DFT results

* Si(100)-(2×1) with a monolayer of hydrogen (one H on every dimerized Si), reaction Si-H* + Cu(hfac)(vtms) → Si-Cu(vtms)* + Hhfac (ligand exchange on a hydrogen-ended surface; vtms = vinyltrimethylsilane), 1.18 nm² cell: HSE06-D3(BJ)//r2SCAN+rVV10 with a ωB97M-V cluster correction (remark: not checked against measurements; crowded by its periodic images) forward barrier from the adsorbed state 1.19 eV, relative energy of the TS (separated reactants = 0) 0.37 eV, transition-state energy relative to the adsorbed products 0.24 eV